formula & case & theory & isomer shift at Sn nuclei (CaSnO₃ or SnO₂ standard) [mm/s] & tin quadrupole splitting Δ [mm/s] & V_zz at the Sn nucleus [×10²¹ V/m²] & EFG asymmetry (Sn) \\
\hline
low-temperature argyrodite Ag₈SnSe₆ & 119Sn Mössbauer spectrum & r²SCAN & 1.62 & -0.24 & 2.88 & 0.03 \\